First-principles data

Mg2ZnS3 (space group Cc)
functional: r²SCAN
average volume per atom: 21.6 Å^3/atom

orthorhombic K$_2$AgTaS$_4$ (space group Fddd)
functional: r2SCAN+rVV10
calculated E$_g$: 2.73 eV